DFT results

With optB88-vdW//rev-vdW-DF2, we obtain for the CCCHCHCHCH ring adsorbed on Ir(211) (remark: the same calculation in rev-vdW-DF2 missed its lab check) a formation energy relative to CH4(g) and H2(g) of 5.51 eV.
With rev-vdW-DF2, we obtain for SiH3SiH(ads) on TiSi2(021) (C49 structure, Si termination, a < c < b) (remark: this method missed its lab check) a formation energy relative to SiH4(g) and H2(g) of -0.99 eV.
With optB88-vdW//rev-vdW-DF2, we obtain for NH adsorbed on the Ru(10-15) surface (remark: the same calculation in rev-vdW-DF2 missed its lab check) a formation energy relative to NH3(g) and H2(g) of -0.66 eV.
Calculations on a single N-for-O substitution in an amorphous oxide with cation composition In:Ga:Zn = 2:1:3 (O site with bonds to Zn (1.85, 2.10 Å) and In (2.15 Å) before defect formation, εF at the CBM, μ = ½E(N2) and ½E(O2)) with HISS (remark: a learned potential made the glass; not checked against measurements, and a related check on crystals missed; one site in one model) yield an E_form, charge state +1 of 5.50 eV and an E_form, charge state -1 of 3.68 eV.
Calculations on CH3NH adsorbed on the Mo(110) surface with RPBE//rev-vdW-DF2 (remark: the same calculation in rev-vdW-DF2 missed its lab check) yield a ΔEf (vs. CH4(g), NH3(g), H2(g)) of 0.49 eV.
With r²SCAN, we obtain for N-doped amorphous In-Zn-O (one N_O, In:Zn = 1:5) (substituting for O that had Zn neighbors at 1.90, 1.91 and 1.92 Å and one In at 2.30 Å, Fermi energy at the conduction band edge, with respect to ½N2 and ½O2) (remark: a learned potential made the glass; not checked against measurements, and a related check on crystals missed; one site in one model; may include the glass's own relaxation; the holes would rather be in the valence band) an E_form, charge state +1 of 5.53 eV.
With rev-vdW-DF2, we obtain for atomic H adsorbed on Si-terminated CoSi2(111) precovered with 4.0 (Cp) per nm² (in-plane cell area 1.49 nm²) (remark: this method missed its lab check on clean surfaces) an E_f [reference species: H2(g)] of -0.45 eV.
Calculations on a single F-for-O substitution in an amorphous oxide with cation composition In:Ga:Zn = 1:4:1 (site-averaged, EF at the CBM, relative to ½F2 and ½O2) with HSE (remark: a learned potential made the glass; not checked against measurements) yield an E_form, charge state +1 of -0.39 eV.
Calculations on one added water molecule (whole or as two hydroxyls) in amorphous In-Zn oxide (In:Zn = 1:2) (at a site beside a void where it rests at charge 0 as two hydroxyls, with O bonded to Zn at 1.99 Å, Zn at 2.14 Å, In at 2.27 Å, and O bonded to Zn at 2.09 Å, In at 2.17 Å, Fermi level at the conduction band minimum, against water vapour) with HSE (remark: a learned potential made the glass; not checked against measurements, and a related check on crystals missed; without dispersion; one site in one model) yield an E_form, charge state 0 of -1.37 eV.
Calculations on a neutral vacant zirconium site in ZrN (Fm-3m) with PBEsol on r²SCAN geometries (remark: not checked against measurements) yield a formation energy referenced to bulk Zr of 3.44 eV.
With HSE, we obtain for interstitial F in amorphous In-Zn oxide (In:Zn = 5:1) (mean over 4 sites with 3 In around the defect's anion, Fermi level at the conduction band minimum, against ½F2) (remark: a learned potential made the glass; not checked against measurements) an E_form, charge state -1 of -2.90 eV.
With HSE, we obtain for H_i point defect near the interface of a-HfO2 on a-SiO2 (host a-SiO2, depth from interface 2: 2.5 Å, bonded neighbors: 1 O at q = +1, 1 Si at q = -1, Fermi level: VBM of a-HfO2, reservoir: H2 molecules) (remark: one site in one model; includes a wider rearrangement of the stack; the H stays a proton, with its electrons on the stack's own atoms; not checked against measurements) an E_form(q = 0) of 1.57 eV.
Calculations on TiI2/TiSi(210) (Si termination, lattice parameters b < c < a) with optB88-vdW//rev-vdW-DF2 (remark: the same calculation in rev-vdW-DF2 missed its lab check) yield a ΔEf (vs. Ti(s), HI(g), H2(g)) of -4.15 eV.
Calculations on atomic Si adsorbate/Co(0001) system with rev-vdW-DF2 (remark: this method missed its lab check) yield a formation energy relative to SiH4(g) and H2(g) of -0.60 eV.
With HISS, we obtain for a single F-for-O substitution in an amorphous oxide with cation composition In:Ga:Zn = 4:1:1 (n-type limit (EF at the CBM), ½F2 and ½O2 reservoirs, O site with pre-defect bonds to In of 2.12, 2.15, 2.17 and 2.20 Å) (remark: a learned potential made the glass; not checked against measurements; one site in one model) an E_form, charge state +1 of -0.45 eV.
With HSE06 (relaxed in HSE06), we obtain for F on O's site in amorphous In-Ga-Zn oxide (In:Ga:Zn = 3:1:2) (at an O site originally bonded to Ga at 1.95 Å, In at 2.08 Å, In at 2.19 Å, In at 2.27 Å, Fermi level at the conduction band minimum, against ½F2 and ½O2) (remark: a learned potential made the glass; not checked against measurements; one site in one model) an E_form, charge state +1 of -0.55 eV and an E_form, charge state -1 of -0.20 eV.